{"formula": "Os4Y5Si14", "sg": "P2_1/c, no. 14", "xc": "r²SCAN", "resistivity times mean free path along worst axis [×10⁻¹⁶ Ω m²]": 74.0}
{"formula": "Sc6Ru5Cu", "sg": "Immm", "xc": "r²SCAN", "resistivity times mean free path along worst axis [×10⁻¹⁶ Ω m²]": 11.3}
{"formula": "Ni4MnGe", "sg": "C2/m, no. 12", "xc": "r²SCAN", "resistivity times mean free path along worst axis [×10⁻¹⁶ Ω m²]": 29.3}
{"formula": "Zn9Zr2La", "sg": "R-3m, no. 166", "xc": "r²SCAN", "resistivity times mean free path along worst axis [×10⁻¹⁶ Ω m²]": 17.5, "spin polarisation of current [%]": -17}
{"formula": "Mg11La", "sg": "I4_1/amd, no. 141", "xc": "r²SCAN", "resistivity times mean free path along worst axis [×10⁻¹⁶ Ω m²]": 29.8}
{"formula": "PbHgSr", "sg": "P6_3mc, no. 186", "xc": "r²SCAN", "resistivity times mean free path along worst axis [×10⁻¹⁶ Ω m²]": 98.9}
{"formula": "CuPd2La3", "sg": "P4/mmm, no. 123", "xc": "r²SCAN", "resistivity times mean free path along worst axis [×10⁻¹⁶ Ω m²]": 20.9}
{"formula": "Mn2Co3Ge", "sg": "Cmmm", "xc": "r²SCAN", "resistivity times mean free path along worst axis [×10⁻¹⁶ Ω m²]": 19.7, "spin polarisation of current [%]": 65}
{"formula": "Rh5Fe", "sg": "Cmmm, no. 65", "xc": "r²SCAN", "resistivity times mean free path along worst axis [×10⁻¹⁶ Ω m²]": 11.2}
{"formula": "PdMo5Ta6", "sg": "Immm, no. 71", "xc": "r²SCAN", "resistivity times mean free path along worst axis [×10⁻¹⁶ Ω m²]": 15.8}
{"formula": "In3Fe2Zr3", "sg": "P-62m, no. 189", "xc": "r²SCAN", "resistivity times mean free path along worst axis [×10⁻¹⁶ Ω m²]": 42.5, "spin polarisation of current [%]": 42}
{"formula": "Sn3In4Ca2", "sg": "C2/m, no. 12", "xc": "r²SCAN", "resistivity times mean free path along worst axis [×10⁻¹⁶ Ω m²]": 21.0}